DFT results

With r2SCAN, we obtain for an O atom (bonded to 2 In and 1 Zn; to 3 In and 1 Zn without the defect; 3.46 Å from the defect) at an O vacancy (charge +2; the missing O was bonded to 1 In and 3 Zn; nearest metals Zn at 2.0 Å, In at 2.2 Å, Zn at 2.4 Å, Zn at 2.7 Å and Zn at 3.3 Å) in InGaZnO4 in the amorphous state (remark: such values missed their lab check; a learned potential made the glass; includes a lasting rearrangement of the glass) a ¹⁷O C_Q of 4.10 MHz and a quadrupole asymmetry parameter η of 0.69. With RPBE on r²SCAN geometries, we obtain for Cu substituting for Ru at the unstable stacking fault for 1/3[-12-10] slip on (10-10) in elemental ruthenium (Ru) (No. 194) (remark: not checked against measurements; the reference site may not be converged) a segregation energy at the site closest to the fault plane (negative = bound) of -0.265 eV and a minimum segregation energy among sites near the fault, negative if attractive of -0.355 eV. Calculations on gaseous Te(SiH3)2 (name: bis(silyl)tellurium) with ωB97M-V without VV10//ωB97X-D3(BJ) (remark: not checked against measurements) yield an isotropic static electronic polarizability of 14.9 Å³. With r2SCAN, we obtain for an O atom (bonded to 1 In, 1 Ga and 1 Zn; 2.80 Å from the defect) at an O vacancy holding one H (charge +1; as H on metal; the missing O was bonded to 2 In, 1 Ga and 1 Zn; nearest metals Ga at 1.8 Å, In at 2.1 Å, Zn at 2.5 Å, In at 2.5 Å and In at 3.6 Å) in amorphous 2:3:1 indium-gallium-zinc oxide (remark: such values missed their lab check; a learned potential made the glass) a ¹⁷O C_Q of 5.02 MHz and a quadrupole asymmetry parameter η of 0.69. With scalar-relativistic PBE0, we obtain for the isolated neutral Cu–Ag diatomic system (lowest electronic state found, classical scattering by the repulsive part of the potential, by centre-of-mass energy) (remark: not checked against measurements) a σ_MT(E = 100 eV) of 4.26 Å², a σ_MT(E = 300 eV) of 2.67 Å², a σ_MT(E = 1000 eV) of 1.45 Å² and a σ_MT(E = 3000 eV) of 0.787 Å². With r2SCAN, we obtain for the Sb(N) defect in beta-trisilicon tetranitride (on the N site with 3 Si neighbours at a mean 1.74 Å, net spin 0 μB at charge +4 and 1 μB at charge +3) (remark: it has rearranged away from the named sites; an unsure charge correction; one charge would lose its carrier to a band; such values missed their lab check) a photoluminescence linewidth at 0 K for recombination of a conduction-band electron with the defect in charge state +4 of 0.48 eV. Calculations on (dimethylamino)trimethylsilane adsorbed on Si-CH3-terminated amorphous SiO2 (4.1 groups per nm²) (1.45 nm² cell, gas at 10 Pa) with transition-state theory on ωB97M-V//r²SCAN+rVV10 (remark: not checked against measurements; one patch of a glass that a learned potential made; the slab may have a lower form) yield a lg θ_eq for molecular adsorption at 250 °C, with no reactions considered of -7.3. Calculations on a surface O atom (bonded to 2 H and Hf; donating an H bond to Cl, donating an H bond to O; 0.1 Å below the adsorbate-free surface's top heavy atom) beside intact adsorbed ZrCl4 on a-HfO2 (6.7 OH/nm²) (coverage 0.84 per nm²) with r²SCAN on r²SCAN+rVV10 geometries (remark: one small patch, and a learned potential made the glass; a bond of the surface opens) yield a ground-state Bader charge of O of -1.33 e and a Bader charge on core-ionised O, counting the hole's positive charge of -0.83 e. With HSE06 + Boltzmann transport with a constant relaxation time, we obtain for YNi2Ge2 (No. 139) (r2SCAN structure) (remark: the same calculation in r2SCAN missed its lab check on Hall coefficients for a constant mean free path) an ordinary low-field Hall coefficient R_H for B ∥ a at 295 K (negative for electrons) of 1.91 ×10⁻¹⁰ m³/C, a R_H (ordinary, B → 0, B ∥ c, T = 295 K, negative if electron-like) of -0.985 ×10⁻¹⁰ m³/C and an ordinary Hall effect (OHE) coefficient averaged over orientations at 295 K (weak field, negative for electrons) of 0.948 ×10⁻¹⁰ m³/C. With transition-state theory on optB88-vdW//r²SCAN+rVV10, we obtain for the reaction Hf(OtBu)4 → C16H35HfO4* + H* (by C-H scission; Hf(OtBu)4 = tetrakis(tert-butoxo)hafnium) at a full inhibitor layer of 3-hexyne (bound by hexyne → C6H9* + ½ H2; 3.4 per nm²), less one molecule per cell, on pristine W(110) (1.48 nm² cell, gas at 10 Pa) (remark: not checked against measurements; an unconfirmed saddle; its electronic state is in doubt; with estimated vibrations) an activation energy of the reaction from the adsorbed state, from the local Arrhenius slope at 250 °C of 1.06 eV and a log10 of the surface reaction rate constant relative to the adsorbed state, k in s⁻¹, T = 250 °C of -0.4. Calculations on Hf(HBr)(NH) on Hf/N-terminated HfN(100) with rev-vdW-DF2 (remark: the program warned about an electronic state; a pose with a barely broken bond is lower; some starts fell apart, so it may be short-lived) yield a net Bader charge of the adsorbate of -0.32 e, a work function change upon adsorption at one adsorbate per 1.03 nm² of 0.45 eV and a highest unscaled harmonic adsorbate frequency ω_max of 3426 cm-1. With LC-ωPBE-D3(BJ)/SMD//B3LYP-D4, we obtain for H3PO4 attack on a GeCl(OH)2-OGeH3 cluster representing GeO2 with Ge–O bond rupture in aqueous medium (3 further explicit waters, etchant at 1 mol/L, associative path) (remark: this method missed its lab check; rough, as its top isn't a saddle) a Gibbs free energy barrier at 25 °C (largest rise from the reactants or any preceding minimum) of 41.2 kJ/mol and a per-bond log10 TST rate (rate in s⁻¹) for 1 M etchant at T = 25 °C of 5.6.